Computed values

* amorphous InGaZnO4 with a low mass density of 4.75 g cm⁻³, In atom (bonded to 5 O at 2.07 to 2.22 Å), quenched, defect-free, sample ID 4: HSE06 on r2SCAN geometries (remark: such values missed their lab check, which had only other elements; a learned potential made the glass) quadrupole coupling constant C_Q of ¹¹⁵In 220 MHz